Computed values

Formula; Case; Functional; pre-kick mean Ga-As bond length to the surface [Å]; net atomic charge from Bader analysis of the Ga atom about to be kicked [e]; Mean Bader charge ⟨q_As⟩ of its bonding partners before the recoil [e]
clean In0.5Ga0.5As(110) surface; recoil ejection of Ga from the surface, Ga atom held by 3 Ga-As bonds to the surface, 0.84 Å below the outermost atom, recoil direction 25° from the outward normal with random open azimuth, 1.46 nm² cell, 0 K; r²SCAN; 2.43; 0.64; -0.67